Calculated properties

## NaLiMgSe₂ [P3m1]
r2SCANh results
theoretical bandgap energy: 3.4 eV